[ωB97X] monoclinic C2H8ClN (C2/m): computed minimum direct energy gap = 11.75 eV
[r2SCAN] Pt4Zn3Al (I4/mmm): computed energy gap = 0.0 eV
[r2SCAN] orthorhombic BaPbSnO4 (Cmc21) (remark: doubtful): CBM effective mass = 0.50 m_0
[SCAN] cubic SrGeBr6 (Fm-3m) (remark: doubtful): hole conductivity effective mass (directional harmonic mean) = 1.640 m_0
[r2SCAN] monoclinic ZnTa2O6 (C2), biaxial ε_∥ = +2.4%, (001) plane (remark: doubtful): energy difference ΔE with respect to the unstrained lattice = 11.19 meV atom⁻¹
[r2SCAN+D3(BJ)] triclinic H2GaCl5 (P1) (remark: doubtful): hole conductivity effective mass (directional harmonic mean) = 2.358 m_0
[MACE-MPA-0 (machine-learned potential)] tetragonal Sc3TaCo4 (P4/mmm), biaxial ε_∥ = -1%, (001) plane: energy difference ΔE with respect to the unstrained lattice = 2.472 meV atom⁻¹, ⟨σ_∥⟩ (tension positive) = -2.627 GPa
[HSE06] monoclinic C2H4N2NiSe4 (P21/c), in the unit cell of C2H4N2NiS4: computed energy gap = 2.5 eV
[optB88-vdW+U] monoclinic CuBi3O6 (P2/m): computed minimum direct energy gap = 0.610 eV
[LDA] tetragonal InCrFCl2 (P4/mmm), parallel (FM) spin order: magnetic moment per atom = 0.8 Bohr magnetons per atom
[PBEsol] orthorhombic ordered AlP0.875As0.125 (Fmm2): CBM effective mass = 0.31 m_0
[OFR2] trigonal AsSeBr (P3m1): hole conductivity effective mass (directional harmonic mean) = 0.735 m_0, median energy of optical transitions = 3.316 eV
[r2SCAN] Ba2CuInO3S (P4/nmm): a = 4.177 Å, density ρ = 6.213 g/cc, mean distance to the closest neighbouring atom = 2.326 Å, minimum distance from O to its nearest neighbors = 2.107 Å, longest O–neighbour distance in the first coordination sphere = 2.122 Å
[PBEsol] FeSi-type RuSi (P213), ε_[110] = +1.6%, uniaxial: energy difference ΔE with respect to the unstrained lattice = 3.006 meV atom⁻¹, uniaxial stress (+ tensile, − compressive) = 4.648 GPa
[WC] hexagonal La5Sb3 (P63/mcm): computed energy gap = 0.0 eV
[r2SCAN+rVV10] orthorhombic Co5Si6 (Immm): DOS near E_F (about ±0.4 eV) = 0.207 states/eV per atom, spin polarization near the Fermi level = 20.12 %, maximum atom-resolved spin moment = 0.989 Bohr magnetons
[rVV10] hexagonal TiCr2AlC2 (P63/mmc), ε_[0001] = +2%, uniaxial: magnetic moment per atom = 0.2 Bohr magnetons per atom
[rev-vdW-DF2] monoclinic ordered Hf0.5Ti0.5SSe (P2/m): DOS near E_F (about ±0.2 eV) = 0.134 states/eV per atom, shear modulus (VRH average) = 26.27 GPa, Hill Young's modulus E_H = 63.75 GPa, Voigt-Reuss-Hill Poisson ratio ν_VRH = 0.213
[r2SCAN] orthorhombic Cs2Cu2ZrTe4 (C222): atomic volume = 34 Å3/atom
[EAM (force field)] rhombohedral Ta2Mo5 (R-3m), biaxial ε_∥ = +1%, (10-10) plane: energy difference ΔE with respect to the unstrained lattice = 3.936 meV atom⁻¹, ⟨σ_∥⟩ (tension positive) = 3.855 GPa
[AM05] monoclinic Y4SnTe4 (C2/m), biaxial ε_∥ = +0.75%, (100) plane: computed energy gap = 0.0 eV
[TPSS] perovskite RbCaH3, +2.4% (001) biaxial strain, out-of-plane dimension fixed: CBM effective mass = 0.52 m_0
[PBEsol] CsSrSb (P63/mmc): atomic volume = 38 Å3/atom
[HSE06] tetragonal SrTlAlSe4 (P4/nbm): computed energy gap = 1.3 eV
[LDA] tetragonal Y2P (P4/nmm): formation energy from the elements = -1.0 eV atom⁻¹
[r2SCAN+D3(BJ)] trigonal C6H16ClN (P31c), external pressure of 0.5 GPa (remark: without LO-TO splitting): highest-frequency Γ mode without LO–TO splitting = 3137 cm^-1
[HSE12s] hexagonal TiZnAl (P63/mmc): C44 = 93.82 GPa, Voigt-Reuss-Hill Poisson ratio ν_VRH = 0.197, longitudinal wave velocity of the polycrystalline aggregate = 6.858 km/s, v_t (polycrystal) = 4.215 km/s, Θ_D (elastic) = 556.4 K
[HSE06] α-B (R-3m), biaxial ε_∥ = +0.8%, (11-20) plane (remark: doubtful): CBM effective mass = 0.65 m_0; vs experimental value: unstrained B (β-rhombohedral, R-3m): electron mass 4.5 m_e
[r2SCAN+rVV10] monoclinic GeBiSbSe4 (Pm), Pm ordering, 56% unlike pairs: energy difference ΔE with respect to the Pm arrangement having 67% dissimilar-atom pairs = -2.252 meV atom⁻¹
[PBEsol+D3(BJ)] trigonal PbP (P-3m1): atomic volume = 22 Å3/atom
[rVV10] monoclinic C10H10F6IN2P (C2/m), biaxial ε_∥ = -0.5%, (100) plane (remark: doubtful): CBM effective mass = 2.64 m_0
[r2SCAN] orthorhombic Cu2SnTe3 (Imm2), external pressure of 2 GPa: longest Cu–neighbour distance in the first coordination sphere = 2.552 Å, volume change = -3.522 %